Calculated properties

According to DFT (r2SCAN), Ti3N2 [Cmcm] has a bulk modulus of 229 GPa.

According to DFT (r2SCAN), Mo2W2Ta [I4/mmm] has a bulk modulus of 278 GPa.

At the DFT (r2SCAN) level, Ni8Cu3Ga4Ge2Si2 [Amm2] shows a bulk modulus of 160 GPa.

At the DFT (r2SCAN) level, WSnNaCs4O3F9 [R3m] shows a bulk modulus of 28 GPa.